Q: What does LAK give for ZrHfSbN (space group P6̄m2, No. 187)?
A: The cell volume per atom is 17.6 Å³/atom.